Computed values

Calculations on the (110) face of tetragonal AuKC$_2$ (space group P4/mmm) (12.0 Å film) with DFT-HSE06 yield a calculated minimum direct band gap of 2.926 eV.